First-principles data

Task: estimate the SevenNet-l3i5 (machine-learned potential) result for Ag2Sn2Si3GeTe8 (space group C2/m).
Answer: transverse acoustic velocity v$_T$ in polycrystalline form 1.919 km s⁻¹ and Debye temperature (elastic) 211.8 K

Task: estimate the r2SCAN+SOC result for the (010) surface of orthorhombic dimolybdenum carbide (Mo$_2$C) (space group #58) (5.2 Å film).
Answer: theoretical energy band gap 0.0 eV
When bulk Mo2C (phase not stated) is measured, the band gap is 0 eV (a metal, no gap).

Q: What does optPBE-vdW give for an arsenic dopant on a selenium site (next to 1 Cu and 2 Sb) in triclinic BaCu$_2$Sb$_2$Se$_6$ (space group #2) (1 in 18) (remark: doubtful: it includes the strain energy of another functional's geometry)?
A: The substitution energy is 1.2 eV.

Q: What does WC give for the (100) surface of tetragonal ordered In$_{0.8}$Ga$_{0.2}$As (space group #82) (19.0 Å film) (remark: doubtful: it includes the strain energy of another functional's geometry)?
A: The E$_{surf}$ is 0.8 J m⁻².

Q: What does HSE06 hybrid DFT give for a slab model of the (101) surface of Lu$_2$BiO$_2$ (about 7 Å thick (on the ordered crystal's own axes), with Sc for the outermost Lu)?
A: The mean density of states in a window of roughly ±0.2 eV centred on E$_F$ is 0.194 states/eV per atom.

Q: What does DFT (PBEsol) give for a palladium dopant on a nickel site in rhombohedral HNiOF (space group #160) (1 in 7) (remark: doubtful: the run may have ended in a false, metastable or unconverged electronic or spin state)?
A: The substitution energy is 1.9 eV.

Task: estimate the DFT-LDA result for monoclinic YHSe$_2$ (space group #11).
Answer: CBM effective mass 1.40 m_e

Q: What does r2SCAN meta-GGA give for a gold dopant on a palladium site (14-fold site) in tetragonal Mg$_2$Pd$_5$P$_2$ (space group #123) (1 in 20)?
A: The lattice constant a is 4.048 Å, the c is 8.447 Å, the avg. dopant–NN distance (14 neighbors) is 2.915 Å and the relative change in mean atomic volume is 0.515 %.

Task: estimate the vdW-DF2 result for the (010) surface of CuVO3 (space group Cm) (9.4 Å film).
Answer: ionization potential (IP) 5.4 eV

Q: What does vdW-DF3-opt1 give for the (11$\bar{2}$0) surface of kotulskite (palladium monotelluride) (space group #194) (6.2 Å film)?
A: The work function is 4.9 eV.

Q: What does HISS give for the (110) surface of Y2IrIn (space group P4/mmm) (4.9 Å film) (remark: doubtful: it includes the strain energy of another functional's geometry)?
A: The E$_{surf}$ is 1.0 J m⁻².

Q: What does DFT (PBEsol) give for tetragonal Rb$_2$TeBr$_4$I$_2$ (space group #87)?
A: The softest optical mode frequency at q = 0 (negative if unstable) is 22.19 cm-1.

Q: What does DFT (PBEsol) give for cubic ordered Sn$_{0.75}$Ge$_{0.25}$C (space group #215)?
A: The theoretical energy band gap is 1.2 eV.

Q: What does r2SCAN meta-GGA give for the (010) surface of orthorhombic Hf$_2$NbAl (space group #63) (4.9 Å film)?
A: The mean density of states in a window of roughly ±0.2 eV centred on E$_F$ is 0.678 states/eV per atom.

Q: What does r2SCAN+D3(BJ) give for the (11$\bar{2}$0) surface of rhombohedral Sr$_2$RhGa (space group #160) (6.4 Å film)?
A: The work function is 2.9 eV.

Task: estimate the r2SCAN+D3(BJ) result for the (11$\bar{2}$0) surface of rhombohedral Sr$_2$AgO$_2$Br (space group #166) (6.0 Å film).
Answer: conduction band minimum below the vacuum level 1.5 eV

Q: What does r2SCAN meta-GGA give for a neutral vacancy on the tin sublattice (4-fold site) in tetragonal La$_2$Ir$_4$Sn$_3$Ge (space group #115) (30-atom cell)?
A: The average outward relaxation of the first-neighbor shell around the defect is -0.797 Å and the largest host-atom relaxation distance is 0.798 Å.

Q: What does BEEF-vdW give for As substituting for S (4-fold site) in YCuS2 (space group Pnma) (1 in 16) (remark: doubtful: the moment doesn't fit the electron count, so bands are partly filled on this k-mesh)?
A: The M$_{tot}$ per cell is 0.780 μ_B and the highest spin magnetic moment among all atomic sites is 0.179 μ_B.

Q: What does HSE06 hybrid DFT give for a silicon dopant on an indium site (next to 3 S and 3 Se) in monoclinic In$_4$Se$_3$S$_2$ (space group #12) (1 in 12)?
A: The mean density of states in a window of roughly ±0.4 eV centred on E$_F$ is 0.174 states/eV per atom.

Task: estimate the DD-r2SCANH result for a neutral nitrogen antisite on the carbon site (site 1 of 2) in triclinic K$_3$ReC$_4$N$_4$O$_2$ (space group #2) (28-atom cell).
Answer: theoretical HOMO-LUMO gap 4.033 eV and M$_{tot}$ per cell 1 μ_B

Task: estimate the evGW0@PBEsol result for an antimony dopant on a bismuth site in rhombohedral K$_2$InBiBr$_6$ (space group #146) (1 in 4).
Answer: theoretical widest band gap in the vicinity of the Fermi level 2.955 eV and theoretical HOMO-LUMO gap 2.955 eV

Q: What does r2SCAN+SOC give for a neutral Zn interstitial in CdZn3S3Te (space group R3m) (32-atom cell, from the pure elements) (remark: doubtful: it includes the strain energy of another functional's geometry)?
A: The formation energy E$_f$ is 1.7 eV.

Task: estimate the r2SCAN meta-GGA result for a neutral ruthenium antisite on the iridium site in orthorhombic RuIrO$_4$ (space group #65) (24-atom cell, from the pure elements) (remark: doubtful).
Answer: formation energy E$_f$ -0.8 eV

Q: What does r2SCAN meta-GGA give for an iron dopant on an iridium site (site 5 of 5) in orthorhombic Nb$_5$Ir$_7$ (space group #25) (1 in 14)?
A: The substitution energy is 1.1 eV.

Task: estimate the DFT (PBEsol) result for a neutral vacancy on the nitrogen sublattice in cubic scandium nitride (32-atom cell, Sc-rich).
Answer: formation energy E$_f$ -0.6 eV

Q: What does WC give for the (11$\bar{2}$0) surface of rhombohedral Ba$_2$Pt (space group #166) (11.3 Å film)?
A: The mean density of states in a window of roughly ±0.2 eV centred on E$_F$ is 0.654 states/eV per atom.

Q: What does r2SCAN meta-GGA give for Ge7SSe3Te3 (space group Cm)?
A: The lattice constant a is 7.694 Å, the lattice constant b is 4.027 Å and the c is 23.20 Å.

Task: estimate the DFT (PBEsol) result for the (11$\bar{2}$0) surface of trigonal Pb$_2$CdSeTe$_2$ (space group #156) (4.4 Å film).
Answer: theoretical E$_g$^dir 1.370 eV

Q: What does TM give for a platinum dopant on an iridium site in tetragonal Mg$_6$IrZn (space group #139) (20% Pt)?
A: The mean density of states in a window of roughly ±0.4 eV centred on E$_F$ is 0.317 states/eV per atom.

Q: What does r2SCAN meta-GGA give for a lanthanum dopant on a titanium site (15-fold site) in hexagonal Ti$_5$Sn$_3$ (space group #193) (1 in 20)?
A: The c is 5.483 Å, the avg. dopant–NN distance (15 neighbors) is 3.347 Å and the relative change in mean atomic volume is 3.115 %.

Q: What does HSE06 hybrid DFT give for an antimony dopant on a tellurium site in orthorhombic ordered PbSe$_{0.75}$Te$_{0.25}$ (space group #65) (1 in 4)?
A: The theoretical widest band gap in the vicinity of the Fermi level is 0.387 eV and the theoretical HOMO-LUMO gap is 0.000 eV.

Task: estimate the r2SCAN meta-GGA result for the (110) surface of VCr2Mn (space group F-43m) (4.0 Å film) (remark: doubtful).
Answer: average nearest-neighbor distance ⟨d$_{NN}$⟩ 2.548 Å and slab thickness d between the centres of the outermost atoms 2.276 Å